DFT results

Crystal & Symmetry & Method & a [Å] & Lattice constant c [Å] & Density [g/cm³] & Average nearest-neighbor distance ⟨dNN⟩ [Å] & Shortest nearest-neighbor distance [Å] \\
\hline
Cr2SbTe & P-6m2 & DFT-PBEsol & 3.996 & 5.816 & 7.295 & 2.721 & 2.716 \\